Calculated properties

formula; symmetry; case; method; volume [Å³/atom]
Na2LiSc3S6; No. 10; at 20 GPa; PET-MAD-S 1.6 (machine-learned potential); 15.3